formula	space group	case	theory	remark	result
aqueous [BaF(OH)(H2O)4]	-	roughly pentagonal pyramidal, singlet	B3LYP-D4/C-PCM with 12 explicit outer waters	-	mean bond length from Ba to F 2.607 Å; mean bond length from Ba to hydroxide 2.650 Å; mean bond length from Ba to water 2.793 Å; number of hydrogen bonds donated to the outer waters 8; number of hydrogen bonds accepted from the outer waters 5
first transition state (TS1) for OH⁻ attack on Ge(OH)3-OGe(OH)3 (a cluster representing GeO2) leading to Ge–O bond rupture in water	-	4 further explicit waters, etchant at 1 mol/L, associative path; at this point: Ge-O forms and H transfer	B3LYP-D4/C-PCM	-	Ge-O distance (bond to the leaving group) 1.811 Å; magnitude of the imaginary frequency 754 cm-1; Ge-O distance (forming bond) 2.058 Å; angle between the forming bond and the bond to the leaving group 88 degrees
cleavage of the Si–H bond in the SiH(GeH3)F–H cluster model of SiGe by OH⁻ in aqueous solution	-	3 further explicit waters, etchant at 1 mol/L, associative path	DLPNO-CCSD(T)/CBS//B3LYP-D4 plus ωB97M-V/SMD solvation	this method missed its lab check; rough, as its top isn't a saddle	Gibbs energy barrier at 25 °C (largest rise from the reactants or any minimum reached first) 48.1 kJ/mol; log10 of the Eyring rate per bond in s⁻¹ (25 °C, 1 mol/L of etchant) 4.4
Ni3Si	Pm-3m	Os_Si, rich limits set by the pure elements or spontaneous vacancies, ignoring other compounds	r2SCAN	not checked against measurements	solution energy (Ni-rich, Os from bulk Os) 1.40 eV; solution energy (Si-rich, Os from bulk Os) 3.14 eV
SiO2 (amorphous, surface OH: 4.1 nm⁻²)	-	band of the bend of OH bonded to Si (mixed with the Si-O stretch of OH bonded to Si; O-C stretch of CH3 bonded to O; 2 modes per cell) at the reacting site after the step O-H* + Si(nPr)(OMe)3 → O-Si(nPr)(OMe)2* + MeOH, 1.5 nm² cell	PBEsol	such values missed their lab check in r2SCAN+rVV10; one small patch, and a learned potential made the glass; another conformer than in r2SCAN+rVV10; the product may have lower forms	harmonic wavenumber (intensity-weighted mean) 1059 cm-1
amorphous Ga-Zn oxide (Ga:Zn = 2:1)	-	Ga atom (bonded to 4 O; 2.97 Å from the defect) at interstitial H (charge -1; as H on metal; nearest metals Ga at 1.5 Å, Ga at 2.5 Å, Ga at 2.8 Å, Ga at 3.0 Å and Ga at 3.1 Å)	r2SCAN	not checked against measurements; a learned potential made the glass; usually not the lowest form at this charge; without the cell's charged background, about 0.2 eV higher per unit of positive charge; with the core hole its sign may differ	initial-state Ga 1s binding-energy shift (relative to its element's mean in the defect-free film) -0.13 eV; initial-state Ga 1s binding-energy shift (relative to the same atom without the defect) 0.05 eV
monoclinic HfO2	P21/c	W on Hf's site next to a vacancy of O, charge -1, spin 3/2, on the O site with 3 Hf at a mean 2.08 Å, about C1 symmetry, nucleus: W with 5 O at 2.02 to 2.68 Å, part of the defect and with the most spin	PBEsol on HSE06 geometries	transition-metal guests' couplings missed their lab check; the orbital term is left out, and may be large; the isotropic part lacks core polarization	axial ¹⁸³W hyperfine coupling b (A∥ = a + 2b) 1.84 MHz
W(100) with subsurface interstitial B	-	1.2 B atoms/nm², most stable site up to 2.15 Å deep	RPBE on rescaled rev-vdW-DF2 geometries	the same calculation in rev-vdW-DF2 missed its lab check on pure metals; a host atom moved far off its site	absorption energy (B taken from gaseous BH3 minus 3/2 H2, negative if exothermic) -0.53 eV; energy relative to B on the surface 1.72 eV
a-InZnO (In:Zn = 5:1)	-	O atom (bonded to 4 In; 3.35 Å from the defect) at interstitial H (charge -1; as H on metal; nearest metals In at 1.9 Å, In at 1.9 Å, In at 3.2 Å, In at 3.2 Å and In at 3.5 Å)	HSE06 on r2SCAN geometries	such values missed their lab check; a learned potential made the glass; usually not the lowest form at this charge; includes a lasting rearrangement of the glass	quadrupole coupling C_Q of ¹⁷O 4.41 MHz
Ta	Im-3m	molybdenum replacing tantalum at the pure edge (1/2)⟨111⟩ dislocation, Burgers vector 1/2⟨111⟩, line along ⟨112⟩, glide plane (110), one defect per 8.0 Å of line	PBEsol	-	distance from Mo to its nearest atom (at the core) 2.65 Å; Löwdin charge of Mo (at the core) 0.09 e; distance of its best site from the core's centre 3.1 Å; excess Voronoi volume of its best site in the clean core -3.8 %
a-Ga2O3	-	Ga atom (bonded to 4 O; 3.87 Å from the defect) at interstitial H (charge -1; as H on metal; nearest metals Ga at 1.6 Å, Ga at 1.9 Å, Ga at 2.9 Å, Ga at 3.0 Å and Ga at 3.4 Å)	HSE06 on r2SCAN geometries	such values missed their lab check; a learned potential made the glass; usually not the lowest form at this charge; includes a lasting rearrangement of the glass	quadrupole coupling C_Q of ⁷¹Ga -14.8 MHz
rock-salt MgO	-	Cr_Mg, charge 0, spin 2, about D4h symmetry, nucleus: Cr with 6 O at 2.07 to 2.20 Å, part of the defect and with the most spin	DD-PBE0 on HSE06 geometries	not checked against measurements	quadrupole coupling eQVzz/h of ⁵³Cr -35.4 MHz
reaction SiH3CH3* → CH3* + SiH3* on Ni-terminated δ-Ni2Si(100) (axes b < a < c) precovered with 2.9 PF3 per nm²	-	1.05 nm² cell	harmonic transition-state theory on r2SCAN+rVV10//rev-vdW-DF2	the same calculation in rev-vdW-DF2 missed its lab check on clean surfaces' barriers; it may split as it lands; the barrier may be too high, as the path starts above the reactants' lowest state; the layer rearranges into a higher form than its reference, and a lower one may exist	log10 of the forward rate constant in s⁻¹ (200 °C) -1.6; log10 of the forward rate constant in s⁻¹ (300 °C) 0.9; log10 of the forward rate constant in s⁻¹ (400 °C) 2.6
clean Ge(001)-2×1, strained by −3.0% in its plane	-	neutral Al atom on Ge's site, 1.20 nm² cell	RPBE//r2SCAN+rVV10	r2SCAN+rVV10 missed its lab check	segregation energy from the ninth atomic layer to the sixth atomic layer (negative if favourable) -0.02 eV
the reaction Si3H8* → SiH3SiH2* + SiH3* on Ru/Si-terminated CsCl-type RuSi(110) precovered with 2.1 tmm per nm²	-	0.97 nm² cell, tmm: trimethylenemethane	rev-vdW-DF2	not checked against measurements; an adsorbate has partly split; it may split as it lands; a bond is so stretched that an adsorbate may be little more than its pieces	reaction energy (each species adsorbed separately) -0.46 eV
β-Si3N4(0001) with 6.0 NH2 and 6.0 NH per nm²	-	band of the C-C stretch of CH3 bonded to C (the 3rd highest in wavenumber of 3 such; 2 modes per cell) at the reacting site after the step N-H* + Mo(NtBu)2(NMe2)2 → N-Mo(NtBu)2(NMe2)* + HNMe2, 1.5 nm² cell	r2SCAN+rVV10	such values missed their lab check in r2SCAN+rVV10; the product may have lower forms	harmonic wavenumber (intensity-weighted mean) 813 cm-1; harmonic wavenumber with D in place of H 703 cm-1
non-crystalline In–Ga–Zn oxide with [In]:[Ga]:[Zn] = 1:4:1	-	O atom (bonded to 3 Ga; 3.45 Å from the defect) at interstitial H (charge -1; as H on metal; nearest metals Ga at 1.7 Å, Zn at 1.9 Å, Zn at 2.6 Å, Ga at 3.1 Å and Ga at 3.3 Å)	r2SCAN	not checked against measurements; a learned potential made the glass; usually not the lowest form at this charge; without the cell's charged background, about 0.2 eV higher per unit of positive charge; with the core hole its sign may differ	initial-state O 1s binding-energy shift (relative to its element's mean in the defect-free film) 0.06 eV; initial-state O 1s binding-energy shift (relative to the same atom without the defect) -0.41 eV
amorphous In-Zn oxide (In:Zn = 1:1)	-	O atom (neighbours Zn at 1.93 Å (which has 4 O), In at 2.03 Å (4 O), Zn at 2.05 Å (5 O), Zn at 2.08 Å (4 O); 2.42 Å from the defect) at an O vacancy (charge +2; the missing O was bonded to 2 In and 2 Zn; nearest metals In at 2.4 Å, In at 2.7 Å, Zn at 2.7 Å, Zn at 2.7 Å and Zn at 2.7 Å)	LAK with a full core hole on r2SCAN geometries	such values missed their lab check; a learned potential made the glass	shift of the onset of the O K-edge absorption (relative to the same atom without the defect) -0.46 eV; shift of the centroid of the O K-edge absorption (relative to the same atom without the defect) -0.34 eV
rhombohedral LaAlO3	R-3c	Fe_Al, net spin 5 μB at charge 0 and 4 μB at charge -1	DD-r2SCAN	such values missed their lab check	vertical emission energy if radiative (electron capture at charge 0) 0.90 eV; vertical photoionization energy (electron release from charge -1) 3.00 eV; vertical emission energy if radiative (hole capture at charge -1) 3.25 eV; vertical photoionization energy (hole release from charge 0) 5.35 eV
α-AlF3(01-12) (CN = 5 site)	-	ligand transfer F* + Zn(C2H5)2 → C2H5* + ZnF(C2H5), which hands C2H5 to a top Al atom (originally bonded to 5 F), 1.92 nm² cell	r2SCAN+rVV10	the product has a lower form	length of the new C-Al bond in the product 1.96 Å
F solute at the fcc Ir Σ5 (001) twist boundary	-	substituting for Ir, 1.35 solute atoms per nm²	r2SCAN + Landauer transport	this method missed its lab check on pure metals' clean boundaries; may not be converged	specific resistance added to the clean boundary's 0.050 fΩ m²; specific resistance 0.654 fΩ m²; mean electron reflection probability 57.0 %; Landauer conductance per area 0.8716 ×10¹⁵ S/m²
ZrSiO4	I4_1/amd	P_Si, charge -2, spin 1/2, about C1 symmetry, nucleus: Zr with 8 O at 2.10 to 2.34 Å, 3.1 Å from the atom with the most spin	HSE06	this charge is never the stable one	quadrupole coupling eQVzz/h of ⁹¹Zr 33.4 MHz; field-gradient asymmetry η 0.80; net spin on the atom (in its Voronoi cell) 0.033 electrons; net s spin on the atom (in its PAW sphere) 0.002 electrons; net d spin on the atom (in its PAW sphere) 0.027 electrons
a-In2O3	-	In atom (with a share of the trapped electrons; neighbours O at 2.16, 2.18, 2.19, 2.25 and 2.53 Å; nearest metal In at 2.85 Å; 3.92 Å from the defect) at interstitial H (charge -1; as a hydroxyl; nearest metals In at 2.6 Å, In at 2.7 Å, In at 2.8 Å, In at 3.5 Å and In at 3.6 Å)	r2SCAN	a learned potential made the glass; the structure isn't a minimum in HSE06; it may ionize in a larger cell; metals trap two of the electrons, and in HSE06 such forms are almost never as stable as charge +1; includes a lasting rearrangement of the glass	gain of s electrons in the atom's sphere (relative to the same atom without the defect) 0.05
AlN (0001) growth surface, 2×2, with N adatoms and H surface coverage	-	reaction GeH4(g) + H* → GeH3* + H2(g) (exchange with a surface group; the molecule's H atom bonds to the surface group's H atom, and the rest of the molecule stays on the surface) at a surface N adatom, 1.00 nm² cell	r2SCAN+rVV10	not checked against measurements	adsorption energy before reaction (negative if bound) -0.24 eV
a-GaZnO (Ga:Zn = 1:2)	-	O atom (bonded to 2 Ga and 2 Zn; 3.96 Å from the defect) at interstitial H (charge -1; as a hydroxyl; nearest metals Ga at 2.3 Å, Zn at 2.4 Å, Zn at 2.6 Å, Zn at 2.7 Å and Zn at 3.0 Å)	LAK on r2SCAN geometries	such values missed their lab check; a learned potential made the glass; metals trap two of the electrons, and in HSE06 such forms are almost never as stable as charge +1; includes a lasting rearrangement of the glass	quadrupole coupling C_Q of ¹⁷O 2.89 MHz
ZnInGaO₄	R3m, rhombohedral	Er incorporated on the In sublattice, ordered structure, neutral defects at 1 × 10²⁰ cm⁻³, 300 K, RTA	PBEsol (partly with r2SCAN force constants) + T-matrix and Boltzmann transport	the same calculation in r2SCAN missed its lab check; the real, disordered material conducts heat much less well	phonon mean free path (below which 50% of the heat is carried) 180 nm
the aqueous conversion of [Pb(C4H3O6)(H2O)2]⁻ (square pyramidal, singlet, ligand bound by 1 alcohol O, 1 alcohol OH and 1 carboxyl O, protonated at coordinated alcohol O) to [Pb(C4H3O6)(H2O)2]⁻ (square pyramidal, singlet, ligand bound by 1 alcohol O and 2 carboxyl O, protonated at alcohol O)	-	ligand, in any protonation state: L-tartrate	ωB97M-V/SMD//B3LYP-D4 with 12 explicit outer waters and a learned potential's vibrations	not checked against measurements; unsure by about 10 kJ/mol	standard Gibbs energy change at 25 °C 4.0 kJ/mol
Si-I	-	Pt_Si–S_Si pair, net spin 1 μB at charge -1 and 0 μB at charge -2, in a metastable form at charge -1	HSE06	it has rearranged away from the named sites; one charge is never the lowest (negative U); such values missed their lab check	relaxation energy (charge -1, from the geometry of charge -2) 0.09 eV; Huang Rhys factor (charge -1, from the geometry of charge -2) 8.9; effective phonon energy (charge -1, along the -1/-2 configuration coordinate) 11 meV; relaxation energy (charge -2, from the geometry of charge -1) 0.17 eV; Huang Rhys factor (charge -2, from the geometry of charge -1) 11; effective phonon energy (charge -2, along the -1/-2 configuration coordinate) 15 meV
clean Pt(111) single-crystal surface	-	ordered monolayer of the alkyne C8H6 (R-C≡CH → RCC* + ½ H2, R = phenyl), 4.28 molecules per nm², 2 per cell	rev-vdW-DF2	-	mean number of bonds to the surface 4 per molecule; mean bond length from the molecule's C to the surface's Pt 2.06 Å
amorphous Ga-Zn oxide (Ga:Zn = 1:1)	-	O atom (bonded to 1 Ga and 2 Zn; 2.90 Å from the defect) at an O vacancy (charge 0; the missing O was bonded to 1 Ga and 2 Zn; nearest metals Ga at 1.5 Å, Zn at 1.8 Å, Zn at 2.1 Å, Ga at 2.8 Å and Ga at 3.3 Å)	LAK on r2SCAN geometries	such values missed their lab check; a learned potential made the glass; the sign means little, as η is near 1	quadrupole coupling C_Q of ¹⁷O 4.83 MHz
CH2 on Ru(0001) precovered with C7H11 (2,4-dimethylpentadienyl) at 1.3 per nm²	-	1.59 nm² cell, dmpd: 2,4-dimethylpentadienyl	rev-vdW-DF2	this method missed its lab check on clean surfaces	formation energy (against CH4(g) and H2(g)) 0.43 eV
α-Al2O3	R-3c	F_O–F_O pair, charge -1, spin 1/2, about C1 symmetry, nucleus: Al with 5 O at 1.84 to 2.06 Å, 2.61 Å from the atom with the most spin	HSE06	this charge is never the stable one; the isotropic part lacks core polarization	isotropic ²⁷Al hyperfine coupling a 552 MHz; axial ²⁷Al hyperfine coupling b (A∥ = a + 2b) 21.9 MHz